DFT results

hybrid DFT (HSE06) run on K2RuBr6 in C2/m, (001) facet, 11.8 Å film finished: calculated bandgap = 1.62 eV
hybrid DFT (HSE06) run on In7P2Sb5 in P1 finished: calculated width of the largest electronic gap close to EF = 0.258 eV, calculated energy gap between occupied and unoccupied states = 0.258 eV
SG4 run on Ta3Cu2 in I4/mmm, neutral Ta vacancy (9-fold site), 25-atom cell finished: density of states within about 0.4 eV of the Fermi energy = 0.678 states/eV per atom
DFT (LDA) run on Ru2Al3 in I4/mmm, ruthenium-site chromium, 1 in 10 (remark: doubtful: it includes the strain energy of another functional's geometry) finished: substitution energy = 1.87 eV
hybrid DFT (HSE06) run on TaWGe in P-62m, (10-10) facet, 18.3 Å film finished: density of states within about 0.2 eV of the Fermi energy = 0.341 states/eV per atom
DFT-PBEsol run on CoNi2Cu2Al5 in P4mm, Zn substituting for Al (next to 6 Al, 4 Co and 4 Cu), 1 in 20 (remark: doubtful) finished: substitution energy = 0.63 eV
rMS-RPBEl run on LaTlSSe in R3m (remark: doubtful: it includes the strain energy of another functional's geometry) finished: E_form = -1.47 eV atom⁻¹
hybrid DFT (HSE06) run on La2Ni2Sn in P4/mbm, neutral La vacancy, 30-atom cell, from the pure elements (remark: doubtful: it includes the strain energy of another functional's geometry) finished: formation energy E_f = 3.70 eV